Computed values

crystal  space group  theory  incompressibility [GPa]
Sc10Ga3Te3  P-62m  r2SCAN+rVV10  81
Ca2PrZn  I4/mmm, no. 139  r2SCAN+rVV10  30
B4CeOs4  P42/n, no. 86  r2SCAN  272
InSb2Te  P-3m1, no. 164  r2SCAN+rVV10  26
Bi2Ir  Pnnm, no. 58  r2SCAN+rVV10  106
Ga2Al4O9  C2/m  r2SCAN  197
MnNaO6WY  P21, no. 4  r2SCAN+U  134
GdO6TaTi  P312, no. 149  r2SCAN+U  164
GeIn4Sb2Te  I-42m, no. 121  r2SCAN+rVV10  45
Mo3Nb3SiSn  R3, no. 146  r2SCAN  213
HfO5Te  C2/c, no. 15  r2SCAN  211
8H hexagonal perovskite Ba2CrO6Ta  -  r2SCAN  152
Fe6Ga6Y  Immm, no. 71  r2SCAN  127
Mg2CoNb2O8  C2/c  r2SCAN  154
GeNi3S  Pmc21, no. 26  r2SCAN+rVV10  144
VWMnCo9  R3m  r2SCAN  192